First-principles data

CsCl-type ruthenium monosilicide (space group #221) by r²SCAN → Ru d-band centre (occupied states only) -3.75 eV